| Compound | Method | Distance to the closest B atom at the transition state for the easiest surface hop [angstrom] | Vertical distance above the clean surface's outermost atom at the saddle of the minimum-barrier hop [angstrom] | q_Bader(TS), lowest-barrier hop [e] | Hirshfeld spin moment (absolute value) of the diffusing adatom at the top of the lowest hopping barrier [μB] |
|---|---|---|---|---|---|
| isolated gold adatom supported on monolayer hexagonal BN | r2SCAN+rVV10 | 2.50 | 2.55 | -0.06 | 0.81 |